We ran DFT-PBE on AgInSnO4 (Pmc21) and found that its heat of formation is -1.20 eV atom⁻¹.